Computed values

compound; symmetry; system; theory; remark; substitution energy [eV]
ScAl5N6; C2/m; phosphorus incorporated on the nitrogen sublattice (site 2 of 2), 1 out of 18; DFT-r2SCAN; -; 5.66
VCoNiSi3; R3m; tantalum incorporated on the vanadium sublattice, 1 out of 4; DFT (LDA); doubtful: it includes the strain energy of another functional's geometry; 0.20
ordered Sc0.75In0.25N; R-3m; carbon incorporated on the nitrogen sublattice (next to 3 In and 3 Sc), 1 out of 16; DFT (LDA); doubtful: it includes the strain energy of another functional's geometry; 4.43
ordered Sc0.5Al0.5N; R-3m; tin incorporated on the aluminum sublattice, 1 out of 7; DFT-PBEsol; -; 4.04
diantimony trisulfide; -; titanium incorporated on the antimony sublattice (3-fold site) in a sheet, 1 out of 12; DFT-PBEsol; -; -1.88
SnMoSe4; P-6m2; arsenic incorporated on the selenium sublattice (next to 3 Mo), 1 out of 16; PET-OMat-S (machine-learned potential); doubtful: it includes the strain energy of another functional's geometry; 1.23
TaPt2S4Se2; P-3m1; P substituting for Se, 1 in 8; PBE+D3(BJ); -; 0.50
MgHg4Te5; F222; In substituting for Hg (site 1 of 2), 1 in 12; PET-OMAD-S (machine-learned potential); -; -0.30
In2GaP3; P3m1; germanium incorporated on the indium sublattice (site 2 of 2), 1 out of 8; PET-MAD-S 1.6 (machine-learned potential); -; 0.83
ordered In0.5Ga0.5Se; -; lead incorporated on the indium sublattice in a sheet, 1 out of 9; DFT-PBEsol; -; 1.41
GaBP2; P3m1; Mg substituting for Ga, 1 in 9; PW91; doubtful: it includes the strain energy of another functional's geometry; 0.27
ordered Sn0.375Si0.125Ge0.5; Cm; aluminum incorporated on the tin sublattice (site 1 of 3), 1 out of 12; PET-MAD-S 1.6 (machine-learned potential); -; -0.12
ordered Hg0.5Zn0.5Se0.5Te0.5; Pmm2; bismuth incorporated on the tellurium sublattice, 1 out of 8; DFT-PBE; -; 1.44
Au2P3; C2/m; arsenic incorporated on the phosphorus sublattice (3-fold site), 1 out of 18; BLYP; doubtful: it includes the strain energy of another functional's geometry; 0.15
ordered W0.5Mo0.5SSe; P-6m2; rhenium incorporated on the molybdenum sublattice, 1 out of 4; DFT-PBE; doubtful: it includes the strain energy of another functional's geometry; 1.70
Ga3P2As; P3m1; sulfur incorporated on the phosphorus sublattice (site 2 of 2), 1 out of 8; WC; doubtful: it includes the strain energy of another functional's geometry; 0.40